Compound; Symmetry; Theory; Result
CrLaO₆Sn; P3̄1c; r2SCAN+U; "effective mass of holes in the a–b plane 6.2 m₀; hole effective mass along the c axis 5.9 m₀"
Na₃O₃PSe; R3c; r2SCAN; "effective mass of holes in the a–b plane 15 m₀; hole effective mass along the c axis 2.3 m₀"
ordered Cs₀.₅K₀.₅C; Pnma; r2SCAN; "hole effective mass along the b axis 1.7 m₀; m*_h,a 3.8 m₀; hole effective mass along the c axis 22 m₀"
CoCsF₆V; P1̄; r2SCAN+U; "hole band mass in a direction inclined at 4° to [001] 16 m₀; effective hole mass 4° away from the [11̄0] direction 24 m₀"